Simulation summary

Y2Cd2AlGa in No. 38 by BEEF-vdW → DOS within ~0.4 eV of EF 0.589 states/eV per atom
W4MoC5 in No. 187 by DFT-PBEsol → DOS within ~0.4 eV of EF 0.176 states/eV per atom
Ni2InSn in No. 25, neutral antisite tin on the indium sublattice (Sn(In)) (next to 1 In, 6 Ni and 2 Sn), 24-atom cell by DFT-PBEsol → DOS within ~0.4 eV of EF 0.527 states/eV per atom
Sc5Co2Ag in Fmmm by HSE12s → DOS within ~0.4 eV of EF 0.770 states/eV per atom